- amorphous InGaZnO_x (In/Ga/Zn molar ratio 10/1/1), In atom (neighbours O at 2.13, 2.15, 2.16 and 2.17 Å; H at 1.86 Å; nearest metal In at 3.30 Å; 1.86 Å from the defect) at an O vacancy holding one H (charge -1; as H on metal; the missing O was bonded to 4 In; nearest metals In at 2.0 Å, In at 2.4 Å, Zn at 2.6 Å, In at 2.8 Å and In at 2.8 Å): HSE06 on r2SCAN geometries (remark: such values missed their lab check, which had only other elements; a learned potential made the glass; it may ionize in a larger cell; metals trap two of the electrons, and in HSE06 such forms are almost never as stable as charge +1; includes a lasting rearrangement of the glass) ¹¹⁵In quadrupole coupling C_Q (eQV_zz/h) 283 MHz, asymmetry parameter η of the electric field gradient tensor 0.31
- polar orthorhombic (Pca21) HfO2 with Y on 6.25% of the cation sites and compensating vacancies on 1.56% of the O sites, (111) film at 0% biaxial strain, one quasi-random Hf30Y2O63 cell, uniform polarization reversal with oxygen crossing the cation planes, through Pbcm: r2SCAN (remark: the same calculation in r2SCAN+rVV10 missed its lab check; real films switch at far lower fields) intrinsic E_c from the steepest slope of the path (forward) 19.6 MV/cm, intrinsic switching field from the maximum slope of the energy path, backward 19.1 MV/cm
- gaseous TaBr2, name: tantalum dibromide: binary-encounter-Bethe (BEB) theory on G0W0 levels//ωB97X-D3(BJ) (remark: not checked against measurements; a ground state's spin is unsure) total ionization cross section at an incident electron energy of 50 eV 14.3 Å², total ionization cross section at an incident electron energy of 70 eV 14.3 Å², total ionization cross section at an incident electron energy of 100 eV 13.3 Å², total ionization cross section at an incident electron energy of 200 eV 9.91 Å², total ionization cross section at an incident electron energy of 500 eV 5.56 Å², total ionization cross section at an incident electron energy of 1000 eV 3.31 Å²
- clean Mo(110), band of the antisymmetric Si-C stretch of CH3 bonded to Mo and Si (one mode per cell) at the reacting site before the step Cl* + SiMe3* → SiMe3Cl (earlier: SiMe3Cl dissociates at its bond to Cl), 1.1 nm² per periodic cell: PBEsol mean bond length ⟨r⟩ of the stretching bonds 1.918 angstrom
- Co(CH2CHCH2)(CO)3* + O* → Co(CH2CHCH2)(CO)2* + CO2* on Co(0001): rev-vdW-DF2 (remark: the saddle is only one stage's, and another may be higher; DFT didn't follow the whole path) stretched Co-C bond length in the TS geometry (bond breaking) 1.91 angstrom, d_TS(C-O), forming bond 1.71 angstrom, magnitude of the TS imaginary frequency with the slab atoms held fixed 397 cm-1, Q_ads^TS (Bader, net) -1.74 e, E_ZPE(TS) − E_ZPE(IS) 0.01 eV
- m-hafnium oxide, C-vacancy pair (C_O–V_O), on O bonded to 4 Hf at 2.20 Å on average and O bonded to 3 Hf at 2.08 Å on average, magnetization 0 μB per cell at charge +2 and 1 μB per cell at charge +1, not the lowest-energy form at charge +1: HSE06 (remark: it has rearranged away from the named sites; one charge is never the lowest (negative U)) charge-state transition level (2+/1+) referenced to the VBM 4.45 eV, charge-state transition level (2+/1+) under the CBM 1.27 eV
- OH on Se's site in free-standing monolayer SnSe (puckered): HSE06 (remark: one charge is never the lowest in HSE06 (negative U); such values missed their lab check) charge-state transition level (1+/0) referenced to the VBM 1.19 eV, charge-state transition level (1+/0) under the CBM 0.41 eV, (+1/0) charge transition level relative to the vacuum level -3.58 eV, charge-state transition level (0/1-) referenced to the VBM 0.94 eV, charge-state transition level (0/1-) under the CBM 0.66 eV, (0/-1) charge transition level relative to the vacuum level -3.83 eV
- SiH3Br dissociation into SiH3 and Br on HfSi(210): non-spin-polarized r2SCAN+rVV10//rev-vdW-DF2 (remark: the same calculation in rev-vdW-DF2 missed its lab check; these minima needn't be the lowest) forward E_b with the local minimum just ahead of the TS on the path as initial state 0.233 eV, reverse E_a from the product-side minimum next to the TS 0.101 eV